* HF-mediated Si-H bond rupture of SiH₃-H with H₃O⁺, in water, reactants plus 3 explicit H2O, preformed etchant complex conc. 1 M, direct non-adduct route: PBE0-D3(BJ)/SMD//B3LYP-D4 (remark: this method missed its lab check) Gibbs energy of the reactant complex relative to the separated reactants (25 °C) 26.7 kJ/mol, Gibbs energy of the transition state relative to the separated reactants (Si-F forms, Si-H breaks and 3 H transfers, 25 °C) 91.7 kJ/mol, Gibbs energy of the product complex relative to the separated reactants (25 °C) -35.9 kJ/mol
* amorphous gallium zinc oxide with an atomic Ga:Zn ratio of 1:1, O atom (bonded to 3 Ga and 1 Zn; to 2 Ga and 1 Zn without the defect; 2.44 Å from the defect) at an O vacancy holding two H (charge 0; as two H on metals; the missing O was bonded to 2 Ga and 1 Zn; nearest metals Ga at 1.8 Å, Ga at 1.9 Å, Zn at 2.4 Å, Zn at 2.6 Å and Ga at 3.4 Å): LAK on r2SCAN geometries (remark: such values missed their lab check; a learned potential made the glass; includes a lasting rearrangement of the glass) quadrupole coupling C_Q of ¹⁷O 2.56 MHz
* reaction Mo((CH3)3CN)Cl2* → Mo((CH3)3CN)Cl* + Cl* on Mo(110): harmonic transition-state theory on rev-vdW-DF2 (remark: this method missed its lab check on barriers; no saddle, as the path falls straight to the products) log10 of the backward rate constant in s⁻¹ (300 °C, per site at unit coverages) 6.6
* interstitial H near the interface of Al2O3 on cation-terminated In0.5Ga0.5As(001), 0.6 Å into the amorphous Al2O3 from interface 1, the upper cation-terminated (001) face of In0.5Ga0.5As against Al2O3, bonded to 1 O at charge +1, bonded to 1 O at charge -1, Fermi level at the VBM of In0.5Ga0.5As, against H2 molecules: HISS (remark: one site in one model; the H stays a proton, with its electrons on the stack's own atoms; not converged with the cell's size; not checked against measurements) formation energy (charge 0) 1.11 eV
* alpha-quartz SiO2 (P3221), F on O's site next to Sn on Si's site, charge 0, C1 symmetry: PBEsol at r2SCAN's lattice bond length F-Si (at the defect) 1.585 Å
* gaseous SOBr, name: bromooxosulfur: G0W0@ωB97X-D3(BJ)//ωB97X-D3(BJ) (remark: not checked against measurements) binding energy of occupied level 13 (counted from the highest, with levels of like energy grouped) 20.7 eV, binding energy of occupied level 14 (counted from the highest, with levels of like energy grouped) 21.5 eV, binding energy of occupied level 15 (counted from the highest, with levels of like energy grouped) 25.6 eV, binding energy of occupied level 16 (counted from the highest, with levels of like energy grouped) 32.6 eV, binding energy of occupied level 17 (counted from the highest, with levels of like energy grouped) 33.3 eV
* a-ZnSnO₃, reaction Zn-O + H2O → Zn-OH + H-O of one molecule with one Zn-O bond, one 2.06-Å bond chosen as typical, the Zn under attack bonded to 5 O, the departing O to 2 Sn and 2 Zn at 104°, 109° and 110° to that bond, in the reacted structure: r2SCAN+rVV10 (remark: a learned potential made the glass; other bonds change too) Bader charge of the attacked Zn 1.31 e, Bader charge of the leaving O -1.27 e, Bader charge of the molecule's O -1.27 e, Bader charge of the transferred H 0.63 e
* amorphous Al2O3 with 7.2 OH per nm², C atom (in a molecule with no bond to the surface; bonded to O and Ru; one of 3 alike) of intact adsorbed tricarbonyl(2,3-dimethylbutadiene)ruthenium, coverage 0.90 per nm²: r2SCAN ΔSCF on r2SCAN+rVV10 geometries (remark: not checked against measurements; one small patch, and a learned potential made the glass; the surface is metastable, as it has a lower form) core-level C 1s binding-energy shift (relative to C bonded to O and Ru in gaseous Ru(dmbd)(CO)3) -0.17 eV, initial-state part of the C 1s shift (relative to C bonded to O and Ru in gaseous Ru(dmbd)(CO)3) 0.52 eV, final-state (screening) part of the C 1s shift (relative to C bonded to O and Ru in gaseous Ru(dmbd)(CO)3) -0.69 eV
* unsaturated bond on a Ga atom bonded to three N atoms, close to the interface of SiO₂ on the polar faces of Al₀.₂₅Ga₀.₇₅N, 0.6 Å into the Al0.25Ga0.75N from interface 1, the metal face, (0001), of Al0.25Ga0.75N against SiO2, total charge 0, reaction: among the atoms of Ga-H + NH3, a step that breaks Ga-H, Ga-O and N-H and forms Al-N, Al-H, Ga-O and H-H: hybrid DFT (HSE06) (remark: one path at one site in one model; a more direct path may be much lower; the H2 is bound to the site; not checked against measurements) forward barrier 1.99 eV, reverse barrier 0.79 eV
* BAs:Si (F-43m, N_Si = 5.7×10²⁰ cm⁻³, 1.56% of As sites), neutral dopants on a regular lattice, r2SCAN cell of the dopant-free crystal, SOC off: LAK on r2SCAN geometries (remark: not checked against measurements) Fermi level below the valence band edge (undoped host with as many holes in rigid bands) 0.249 eV, density of states at the Fermi level (undoped host with as many holes in rigid bands) 3.6e+21 per eV per cm³
* elementary step Ru(acac)2(CO)₂* → Ru(acac)2(CO)* + CO* on Ru(10-15) with 8.9 H nm⁻² preadsorbed, 1.69 nm² cell, acac: acetylacetonate: harmonic transition-state theory on r2SCAN+rVV10//rev-vdW-DF2 (remark: the same calculation in rev-vdW-DF2 missed its lab check on clean surfaces' barriers; may be too fast, as any rise to the separated fragments isn't counted) log10 of the forward rate constant in s⁻¹ (200 °C) 12.4, log10 of the forward rate constant in s⁻¹ (300 °C) 12.5, log10 of the forward rate constant in s⁻¹ (400 °C) 12.6
* iridium oxide (IrO₂) (P4₂/mnm, No. 136), interstitial I (Iᵢ), preferred site, I with 3 O and 1 Ir as neighbors, host Ir displaced from regular lattice positions: DFT (r2SCAN) vibrational energy ħω of I in the fixed host (lowest of three modes) 23 meV, vibrational energy ħω of I in the fixed host (middle of three modes) 29 meV, vibrational energy ħω of I in the fixed host (highest of three modes) 31 meV
* the aqueous equilibrium [Ba(H2O)9]²⁺ + C3H2O4²⁻ ⇌ [Ba(C3H2O4)(H2O)8] + H2O, ligand, in any protonation state: malonate: PBE0-D3(BJ)/SMD//B3LYP-D4 with no outer waters (remark: the same calculation in ωB97M-V/SMD missed its lab check; the method's mean absolute error on like measurements is 10.0 log units) log10 of the binding constant at 25 °C 4.9
* gaseous Co(CO)(NO)(PMe3), name: carbonyl(nitrosyl)(trimethylphosphine)cobalt: binary-encounter-Bethe (BEB) theory on Hartree-Fock orbitals with an ωB97M-V threshold (remark: not checked against measurements; its ionization threshold is unsure; spin-contaminated) peak total electron-impact ionization cross section 19.2 Å², electron energy at the peak of the ionization cross section 88 eV
* metal-ferroelectric-metal stack of (111)-oriented Pca2_1 Hf₀.₅Zr₀.₅O₂ and Ir(111) electrodes at zero bias, 6 cation planes thick, ordered alloy, fcc Ir strained to fit the film, abrupt single-domain model, polarization counted from cubic fluorite, with 1/2 O removed and 1/2 N added for each outermost cation at its top interface, polarized away from the top interface: HSE06 band edges on the r2SCAN+rVV10 line-up (remark: this method missed its lab check) electron barrier (interface that the polarization points away from) 2.42 eV, electron barrier (interface that the polarization points toward) 2.71 eV, hole barrier (interface that the polarization points away from) 3.33 eV, hole barrier (interface that the polarization points toward) 3.04 eV
* polar orthorhombic hafnium oxide (Pca2₁, No. 29), La-on-Hf substitution (La_Hf): DFT (r2SCAN) displacement of the La atom from the lattice site (charge +1) 0.21 Å
* wurtzite gallium nitride (P6₃mc, No. 186), Al-on-Ga substitution complexed with a Mn-on-Ga substitution (Al_Ga–Mn_Ga), charge +1, spin 3/2, about C1 symmetry, nucleus: Mn with 4 N at 1.87 to 1.93 Å, part of the defect and with the most spin: DD-PBE0 on HSE06 geometries (remark: transition-metal guests' couplings missed their lab check; the orbital term is left out, and may be large) isotropic ⁵⁵Mn hyperfine coupling a -88.0 MHz, axial ⁵⁵Mn hyperfine coupling b (A∥ = a + 2b) -27.5 MHz
* tetragonal (P42/nmc) ZrO2 with Mg on 3.12% of the cation sites and Nb on 6.25% of the cation sites, stress-free, one quasi-random Zr29Nb2MgO64 cell: DFT (LDA) (remark: the same calculation in r2SCAN+rVV10 missed its lab check) energy relative to the polar Pca21 phase 7.1 meV per formula unit
* extra Au atom in OSG (SiCOH) with a methyl group on every Si, charge state +2, EF at midgap, averaged over the lowest-energy site of each cell: HSE06 on r2SCAN geometries (remark: not checked against measurements; the glass is a bond-switching model) solution energy (against a free Au atom) 3.73 eV
* yttrium-doped cubic SrTiO₃ (space group Pm-3m), 12.5% Sr-site substitution, 2.1×10²¹ cm⁻³, periodically doped with neutral impurities, r2SCAN cell parameters from before doping: DFT (r2SCAN) (remark: not checked against measurements; forms that distort the whole host were lower) change from spin-orbit coupling in the Fermi level's depth in the band (undoped host with as many electrons in rigid bands) 0.010 eV
* clean NiAl(110) surface, ordered monolayer of the sulfonic acid C6H6O3S (R-SO3H → RSO3* + ½ H2, R = phenyl): r2SCAN+rVV10 on rev-vdW-DF2 geometries (remark: not checked against measurements; a small difference, which magnifies errors) reaction energy per added molecule (on going from 3.46 to 4.33 per nm², negative if favourable) -1.2 eV
* amorphous Ga-Zn oxide (Ga:Zn = 5:1), O atom (bonded to 2 Ga and 1 Zn; 2.94 Å from the defect) at an O vacancy holding one H (charge +1; as H on metal; the missing O was bonded to 3 Ga; nearest metals Ga at 1.8 Å, Ga at 2.1 Å, Ga at 2.9 Å, Ga at 3.1 Å and Ga at 3.7 Å): HSE06 on r2SCAN geometries (remark: such values missed their lab check; a learned potential made the glass; includes a lasting rearrangement of the glass) quadrupole coupling C_Q of ¹⁷O 5.84 MHz
* amorphous gallium zinc oxide with an atomic Ga:Zn ratio of 1:5, O atom (bonded to 4 Zn; to 5 Zn without the defect; 2.20 Å from the defect) at an O vacancy holding two H (charge +2; as one H on metal and a hydroxyl; the missing O was bonded to 1 Ga and 3 Zn; nearest metals Ga at 1.7 Å, Zn at 2.1 Å, Zn at 2.1 Å, Zn at 2.3 Å and Zn at 3.4 Å): DFT (r2SCAN) (remark: not checked against measurements; a learned potential made the glass; without the cell's charged background, about 0.2 eV higher per unit of positive charge; with the core hole its sign may differ) initial-state O 1s binding-energy shift (relative to its element's mean in the defect-free film) -0.31 eV, initial-state O 1s binding-energy shift (relative to the same atom without the defect) 0.19 eV
* reaction AlCpI2* → AlI2* + (Cp)* on Al/Ir-terminated IrAl(110): optB88-vdW//rev-vdW-DF2 (remark: the same calculation in rev-vdW-DF2 missed its lab check; an adsorbate's ring lies on the surface, and has nearly left its metal; further bonds break past the saddle) activation barrier from the adsorbed reactant 0.67 eV
* W (Im-3m), randomly placed Ni atoms on W sites, 3.0 per 100 lattice sites: DFT (PBEsol) shortest distance from Ni to the nearest Ni 2.71 Å, shortest distance from Ni to the nearest W 2.66 Å, shortest distance from W to the nearest W 2.66 Å
* dissociation of MoOCl₄* into MoCl₄* and O* on the Si-terminated (112) surface of tetragonal MoSi₂ precovered with 16.9 Si/nm², periodic surface cell of 1.24 square nanometres: r2SCAN+rVV10//rev-vdW-DF2 (remark: the same calculation in rev-vdW-DF2 missed its lab check on clean surfaces' barriers; the layer has a lower arrangement that the search missed; the surface itself rearranges; counts from the reactant's rearranged layer; only an estimate, as no saddle converged) energy of the transition state relative to the gas-phase reactant -3.24 eV
* the aqueous cleavage of the Ti-O bond of TiF3-OTi(OH)3 (a cluster model of TiO2) by HF with H3O⁺, 3 further explicit waters, etchant at 1 mol/L, its parts already together, a path on which the metal first binds the new group: ωB97M-V/SMD//B3LYP-D4 (remark: this method missed its lab check; the metal has fewer neighbors than in many solids, so may react far more easily than its film; the metal may hold too few waters; ωB97M-V's barriers on metals are below measured ones; forms with a further bridge, which can be much lower, were left out) Gibbs energy barrier at 25 °C (largest rise from the reactants or any minimum reached first) 49.9 kJ/mol, log10 of the Eyring rate per bond in s⁻¹ (25 °C, 1 mol/L of preassociated etchant) 4.1
* osmium monosilicide (OsSi) (Pm-3m, No. 221), free-standing (111) nanofilm (thickness 1.1 nm), 13-atomic-layer slab, Si termination on both surfaces, 300 K, current ∥ [1-21]: PBEsol on rescaled r2SCAN geometries (remark: not checked against measurements) ballistic conductance per width (Fermi level shifted by -0.2 eV) 8.99 G₀/nm, ballistic conductance per width (Fermi level shifted by -0.1 eV) 9.66 G₀/nm, ballistic conductance per width (Fermi level shifted by +0.1 eV) 7.34 G₀/nm, ballistic conductance per width (Fermi level shifted by +0.2 eV) 6.32 G₀/nm
* zinc-blende InP (F-43m), interstitial C, charge +2: DFT (r2SCAN) distance from C to P (the nearest P) 1.59 Å, stretching force constant between C and P (the nearest P) 45.8 eV/Å², distance from C to In (the nearest In) 2.25 Å, stretching force constant between C and In (the nearest In) 7.7 eV/Å², distance from C to In (the 2nd to 4th nearest In) 3.24 Å, stretching force constant between C and In (the 2nd to 4th nearest In) 0.0 eV/Å²
* surface reaction CH₂N(a) → HCN(a) + H(a) on the Si termination of Mo₃Si(110) in the presence of 17.7 preadsorbed Si atoms per nm², periodic surface cell of 1.35 square nanometres: harmonic transition-state theory on r2SCAN+rVV10//rev-vdW-DF2 (remark: the same calculation in rev-vdW-DF2 missed its lab check on clean surfaces' barriers; the surface itself rearranges; the layer rearranges into a higher form than its reference, and a lower one may exist; the search may have missed a lower arrangement of the layer) log10 of the forward rate constant in s⁻¹ (200 °C) -0.1, log10 of the forward rate constant in s⁻¹ (300 °C) 2.3, log10 of the forward rate constant in s⁻¹ (400 °C) 4.0
* Al(CH₃)₂Cl adsorbed on the Al-terminated Al₃Ta(110) surface precovered with 17.2 Al atoms/nm², periodic surface cell of 1.4 square nanometres: rev-vdW-DF2 net Bader charge on the adsorbate -0.26 e, work function change on adsorption 0.10 eV, highest harmonic wavenumber of the adsorbate 3000 cm-1
* molybdenum phosphide (MoP) (P-6m2, No. 187), Au-on-P substitution (Au_P): PBEsol on r2SCAN geometries (remark: not checked against measurements) solution energy (against bulk Au and bulk P) 3.57 eV